Calculated properties

[r2SCAN+D4] Cl2 Mg2 S1 in No. 166: CBM effective mass = 0.53 m_0
[hybrid DFT (HSE06)] Cu2Sc2STe3 in C2: CBM effective mass = 0.40 m_0
[HISS] Cu2CdGeS2Te2 in Fmm2 (remark: doubtful): CBM effective mass = 0.16 m_0
[mTASK] Ba2 Hg1 O3 in No. 166: CBM effective mass = 1.50 m_0
[DFT (r2SCAN)] CdZn3Ge2O8 in R-3m: CBM effective mass = 0.24 m_0
[AM05] KGaSnSeS3 in P1: CBM effective mass = 0.48 m_0
[DFT (PBEsol)] Cd4 Mg2 S1 Se1 Te4 in No. 5: CBM effective mass = 0.07 m_0
[mTASK] As2 B1 In3 P2 in No. 38 (remark: doubtful: the gap is so narrow that the bands may be inverted): CBM effective mass = 0.07 m_0
[r2SCAN+D3(BJ)-ATM] Na1 O2 Sb1 in No. 15: CBM effective mass = 0.41 m_0
[DFT (r2SCAN)] C5 Si3 Ti2 in No. 119: CBM effective mass = 0.45 m_0
[r2SCAN-L] LiAlSn2O6 in R3: CBM effective mass = 0.34 m_0
[DFT (PBEsol)] FrRuCl6 in R-3 (remark: not the ground state; doubtful): CBM effective mass = 1.32 m_0